WAs$_{2}$ (tungsten arsenide) (space group C2/m), V$_\text{W}$ (q = 0), supercell of 36 atoms, under arsenic-rich conditions by AM05 (remark: doubtful: it includes the strain energy of another functional's geometry) => energy of formation 0.74 eV
Sn$_{2}$Si$_{3}$C$_{2}$Ge$_{3}$ (space group P1), V$_\text{C}$ (q = 0) (next to 1 Si), 30-atom supercell, elemental reference states by r2SCAN (remark: doubtful: it includes the strain energy of another functional's geometry) => energy of formation -0.14 eV
rock-salt TaC (space group Fm-3m), neutral C vacancy, 32-atom cell, Ta-rich by PBE (remark: doubtful: it includes the strain energy of another functional's geometry) => energy of formation -0.76 eV
CeO$_{2}$ (cerium oxide) (space group I4$_{1}$/amd), F$_\text{i}$ (q = 0), supercell of 30 atoms, under cerium-rich conditions by SevenNet-l3i5 (machine-learned potential) => energy of formation -1.04 eV